[HSE06 hybrid DFT] Mn3ScCr2O9 [P63cm]: HSE06 band gap = 2.56 eV
[DFT (PBE)] LaMgB8 [Pmmm]: ΔEf = -0.32 eV atom⁻¹
[r2SCAN meta-GGA] Na-In-Sn compound NaInSn2 [No. 19]: ρ = 5.18 g cm⁻³, ΔE vs. competing phases = 12 meV atom⁻¹, cohesive energy (E_coh) = 2.70 eV atom⁻¹
[r2SCAN meta-GGA] ZnBe4S5 (zinc beryllium sulfide) [No. 82]: total magnetic moment per atom = 0.00 μ_B/atom